Formula & Space group & System & Functional & Result \\
\hline
kotulskite (palladium monotelluride) & - & (20$\bar{2}$1) slab & DFT (PBEsol) & E$_{surf}$ 0.59 J m⁻² \\
SnNbTi$_{2}$ (1 1 0) surface & Fm$\bar{3}$m, No. 225 & - & DFT (r2SCAN) & work function 4.20 eV \\